{"formula": "(0001) Sc5Si3 surface", "sg": "P6_3/mcm, No. 193", "xc": "DFT-r2SCAN", "work function Φ [eV]": 2.65}
{"formula": "(100) ThRhSi3 surface", "sg": "I4mm, No. 107", "xc": "DFT-r2SCAN", "work function Φ [eV]": 3.93}
{"formula": "(012) Pd6P surface", "sg": "P2_1/c, No. 14", "xc": "DFT-r2SCAN", "work function Φ [eV]": 4.84}
{"formula": "(01-15) Ti3N2 surface", "sg": "R-3c, No. 167", "xc": "DFT-PBEsol", "work function Φ [eV]": 3.29}
{"formula": "Sc2TaC3", "sg": "Immm", "case": "(010) surface", "xc": "DFT-r2SCAN", "work function Φ [eV]": 4.25}
{"formula": "(210) Dy2InGe2 surface", "sg": "P4/mbm, No. 127", "xc": "DFT-r2SCAN", "work function Φ [eV]": 3.96}
{"formula": "(321) Sr2Au3Zn5 surface", "sg": "Ibam, No. 72", "xc": "DFT-r2SCAN", "work function Φ [eV]": 3.53}
{"formula": "BiZr2O2", "sg": "I4/mmm", "case": "(102) surface", "xc": "DFT-r2SCAN", "work function Φ [eV]": 3.63}
{"formula": "(10-10) Ti6O2N surface", "sg": "P-31m, No. 162", "xc": "DFT-r2SCAN", "work function Φ [eV]": 3.22}
{"formula": "(0001) LaIn2Se4 surface", "sg": "R-3m, No. 166", "xc": "rev-vdW-DF2", "work function Φ [eV]": 4.59}
{"formula": "RhIn3", "sg": "P42/mnm", "case": "(111) surface", "xc": "RPBE", "work function Φ [eV]": 3.85}
{"formula": "(110) B2 CoGa surface", "xc": "DFT-r2SCAN", "work function Φ [eV]": 4.85}